Calculated properties

Formula; Space group; Functional; Remark; Result
Al6CuBa; P4/mmm, tetragonal; PBEsol; -; energy of formation -0.21 eV per atom
LaSCl; Pnma, orthorhombic; PBEsol; without LO-TO splitting; top optical phonon 269 cm⁻¹